Simulation summary

| Compound | System | Method | Length of the Zn–Se bond to the leaving group [Å] | Magnitude of the imaginary frequency ν‡ [cm⁻¹] | Zn-O distance (forming bond) [Å] | Entering group–reaction centre–leaving group angle [°] |
|---|---|---|---|---|---|---|
| the first transition state in the aqueous cleavage of the Zn-Se bond of Zn(OH)(H2O)2-SeH (a cluster model of ZnSe) by H3PO4 | 3 further explicit waters, etchant at 1 mol/L, a path on which the metal first binds the new group; at this point: Zn-O forms | B3LYP-D4/C-PCM | 2.390 | 77 | 2.586 | 88 |